First-principles data

1. BiVO₄ in C2: HSE06 (remark: doubtful: the k-points may have missed a band edge, or a crossing of bands) calculated band gap 4.46 eV